Calculated properties

Task: estimate the harmonic transition-state theory on r2SCAN+rVV10//rev-vdW-DF2 result for the step in which adsorbed MoBr2 and adsorbed H react to give adsorbed MoBr and adsorbed HBr on Mo(110) (remark: the same calculation in rev-vdW-DF2 missed its lab check on barriers; probably too high; only an estimate, as no saddle converged).
Answer: log10 of the forward rate constant in s⁻¹ (200 °C, per site at unit coverages) -14.1, log10 of the forward rate constant in s⁻¹ (300 °C, per site at unit coverages) -9.2 and log10 of the forward rate constant in s⁻¹ (400 °C, per site at unit coverages) -5.6

Q: What does harmonic transition-state theory on rev-vdW-DF2 give for the reaction Ru(acac)2(CO)2* → Ru(CH3C(O)CHC(CH2)O)(acac)(CO)2* + H* on Ru(10-15) (acac: acetylacetonate) (remark: this method missed its lab check on barriers)?
A: The log10 of the forward rate constant in s⁻¹ (200 °C) is 10.6, the log10 of the forward rate constant in s⁻¹ (300 °C) is 10.9, the log10 of the forward rate constant in s⁻¹ (400 °C) is 11.1, the log10 of the backward rate constant in s⁻¹ (300 °C, per site at unit coverages) is -9.5 and the log10 of the reaction probability per collision from the gas (300 °C) is 0.0.